Simulation summary

CsPrO2 (P63/mmc)
functional: DFT-HSE06
remark: 4f levels left out
calculated electronic band gap: 4.26 eV

diarsenic trisulfide (As2S3) (I213)
functional: r2SCAN+rVV10
mass density: 1.96 g/cm^3
formation energy ΔE_cp relative to the most competing phases: 126 meV per atom
E_coh: 3.12 eV atom⁻¹
measured: As2S3 (orpiment, P21/c): density 3.5 g/cm³ (specific gravity of mineral); As2S3 (phase not stated): cohesive energy 3.32 eV per atom (heats of formation)

TlBi4In7S18 (Pm), neutral S monovacancy
functional: DFT-r2SCAN
ΔM_tot per vacancy: 0.00 μ_B

Pt2Te3 (R-3m)
functional: r2SCAN+D4
calculated electronic band gap: 0.00 eV

CuMgZnTe3 (C2/m)
functional: r2SCAN+rVV10
mass density: 5.28 g/cm^3
formation energy ΔE_cp relative to the most competing phases: 127 meV per atom
E_coh: 2.94 eV atom⁻¹
DOS at the Fermi level: 0.39 per eV per atom

CsWS3 (C2/m), neutral W monovacancy
functional: r2SCAN+rVV10
ΔM_tot per vacancy: 0.00 μ_B

SrNb2O4 (Pbcm), substitutional Na on the Sr site
functional: a hydrogen-like model (on r2SCAN's band mass)
remark: a hydrogen-like estimate
E_A − E_V: 0.07 eV
depth of the deepest CTL from the closest band edge: 0.07 eV

Li2MgCl4 (Fd-3m)
functional: r2SCAN+rVV10
fraction of the positive contribution to thermal expansion canceled by modes with negative Grüneisen parameters at 300 K (r2SCAN): 0.00 %

CuMg2ScTe4 (I-4), (110) surface
functional: r2SCAN+rVV10
remark: may be polar
surface energy σ: 0.49 J m-2

K3W2Si2N8(101) surface (P-4)
functional: DFT-r2SCAN
surface energy σ: 0.91 J m-2

W3Zn5Al10 (P321)
functional: r2SCAN+rVV10
magnetic moment: 0.00 μB/atom

Cu6AuO8 (P2/m)
functional: DFT-r2SCAN
mass density: 6.73 g/cm^3
formation energy ΔE_cp relative to the most competing phases: 38 meV per atom
E_coh: 3.91 eV atom⁻¹
DOS at the Fermi level: 0.12 per eV per atom

Si3AsH6 (P-3)
functional: DFT-r2SCAN
ΔH_f: 0.01 eV atom⁻¹

Co3Al4 (R-3m)
functional: DFT-r2SCAN
volume: 12.7 A^3/atom

K4Sn3GeO6 (R3)
functional: r2SCAN+rVV10
K_0: 31 GPa

NbPt(001) surface (Pmmn)
functional: DFT-r2SCAN
surface energy σ: 2.18 J m-2

BaIr2B2 (I4/mmm)
functional: DFT-r2SCAN
modulus of rigidity (G): 67 GPa
E-modulus: 167 GPa

NaLa4Rh6Ga6 (Im-3m)
functional: DFT-r2SCAN
mass density: 7.72 g/cm^3
E_coh: 4.67 eV atom⁻¹
DOS at the Fermi level: 0.655 per eV per atom

InAl4P5 (Cmc21)
functional: DFT-r2SCAN
ΔH_f: -0.66 eV atom⁻¹

NbCu2Au15In2(32-1) surface (C2/m)
functional: DFT-r2SCAN
remark: on (32−1), with the saddle 0.27 eV below the gas
r2SCAN activation energy for H2 dissociation from the gas phase: 0 eV

CaHgO2 (R-3m)
functional: DFT-r2SCAN
modulus of rigidity (G): 17 GPa
E-modulus: 48 GPa

Mg20Sb13 (C2/m)
functional: r2SCAN+rVV10
K_0: 28 GPa

Sr15Cu32MgO32 (P-4m2)
functional: B3LYP
calculated electronic band gap: 3.54 eV

LiNiCuSi (F-43m)
functional: DFT-r2SCAN
volume: 10.9 A^3/atom